Simulation summary

r²SCAN gives the bound He–vacancy pair, with the vacancy on the Ta site, in Ta2N (P-31m) (He coordinated by 3 N) a closest He-N contact of 2.21 Å and an off-center displacement of He from the vacancy at the nearest ideal Ta site of 0.03 Å.